Computed values

Calculations on the etch step (*Ge)GeF3 + HF(g) → *GeH + GeF4(g) (HF breaking the last Ge-Ge back bond; once the site has reacted with 2 F2) on (100)-(2×1) Si0.5Ge0.5 with one F on each dimer atom (1.22 nm² cell) with transition-state theory on ωB97M-V//r2SCAN+rVV10 (remark: r2SCAN+rVV10 missed its lab check on barriers; one random arrangement of the alloy) yield a base-10 logarithm of the forward rate per unoccupied site in s⁻¹, from the gas at 1 Torr, 25 °C of -26.4, a base-10 logarithm of the forward rate per unoccupied site in s⁻¹, from the gas at 1 Torr, 250 °C of -14.1, a base-10 logarithm of the forward rate per unoccupied site in s⁻¹, from the gas at 1 Torr, 600 °C of -7.5, a log10 of the unimolecular rate constant in s⁻¹ at 25 °C, adsorbed state to transition state of -23.3, a log10 of the unimolecular rate constant in s⁻¹ at 250 °C, adsorbed state to transition state of -8.1 and a log10 of the unimolecular rate constant in s⁻¹ at 600 °C, adsorbed state to transition state of 0.0.
With PBE0-D3(BJ)/SMD//B3LYP-D4 with no outer waters, we obtain for the aqueous conversion of [Zr(C2O4)(OH)(H2O)4]⁺ (pentagonal bipyramidal, singlet, ligand bound by 2 carboxyl O) to [Zr(C2O4)(OH)(H2O)5]⁺ (dodecahedral, singlet, ligand bound by 2 carboxyl O) (balanced by liquid water; ligand, in any protonation state: oxalate) (remark: not checked against measurements) a standard free energy change ΔG° at 25 °C of 20.1 kJ mol⁻¹.